Simulation summary

Calculations on cubic LaYGa2O6 [Fm-3m, No. 225] with MACE-MPA-0 (machine-learned potential) yield a heat of formation of -2.7 eV per atom. Calculations on monoclinic BiAl3O6 [Pm, No. 6] with DFT (PBE) yield a heat of formation of -2.3 eV per atom. Calculations on MoSi2-type Zr2Pd [I4/mmm, No. 139] with DFT (PBEsol) yield a D_calc of 8.233 g/cm3, an average nearest-neighbor distance of 2.871 Å, a unit-cell parameter a of 3.315 Å, a c-axis length of 10.61 Å and a mean bond length between the Zr site and its 14 nearest neighbours of 3.142 Å. In the lab, it shows a = 3.299, c = 10.88 Å (C11b). In the lab, Zr2Pd (amorphous) shows a density of 7.84 g/cm³ (melt-spun metallic glass, nominal composition). With PET-OMat-S (machine-learned potential), we obtain for orthorhombic Mo5B6 [Cmmm, No. 65] ((010) plane strained biaxially by +3%) a volume per atom of 10 A^3/atom. Calculations on tetragonal MnFeCo3Pt3 [P4mm, No. 99] with DFT (PBEsol) (remark: doubtful: it includes the strain energy of another functional's geometry) yield a heat of formation of -0.1 eV per atom. With r²SCAN+D3(BJ)-ATM, we obtain for hexagonal ZnSiN2 [P-6m2, No. 187] a heat of formation of 0.3 eV per atom. Calculations on monoclinic CaTlAlN2 [Cm, No. 8] with DFT (PBEsol) (remark: doubtful) yield a CBM effective mass of 0.60 m₀. With DFT (PBE), we obtain for CsCl-type CoSi [Pm-3m, No. 221] ((111) plane strained biaxially by +1.2%) a computed energy gap of 0.0 eV. Calculations on monoclinic SiGeO4 [P2_1, No. 4] ((001) plane strained biaxially by -1.5%) with PW91 yield a CBM effective mass of 0.63 m₀. Calculations on rhombohedral ScIn3O6 [R3, No. 146] (uniaxially strained by -1% along [11-20]) with DFT (PBEsol) (remark: doubtful) yield a m_h* (harmonic average over directions) of 1.905 m₀. Calculations on a 2D form of SrBiSe2F with LAK yield a heat of formation of -1.9 eV per atom. Calculations on monoclinic InGaO3 [Cm, No. 8] (uniaxially strained by +1% along [001]) with DFT (PBEsol) yield a unit-cell parameter a of 12.10 Å, a cell length b of 3.173 Å, a c-axis length of 6.472 Å, a D_calc of 6.476 g/cm3, an average nearest-neighbor distance of 1.955 Å and a minimum distance from Ga to its nearest neighbors of 1.871 Å. With PBE+D3(BJ), we obtain for orthorhombic ZrMoPI [Pmm2, No. 25] a volume per atom of 20 A^3/atom. With PBE+U, we obtain for Ba2MnV2O9 [P21] a heat of formation of -2.7 eV per atom. Calculations on Ti5HfCN5 [Cm] (+1% uniaxial strain along [100]) with PET-MAD-S 1.6 (machine-learned potential) yield a volume per atom of 10 A^3/atom. Calculations on β′-AuZn with DFT (PBEsol) (remark: without LO-TO splitting) yield a highest optical phonon frequency at Γ of 146 cm-1.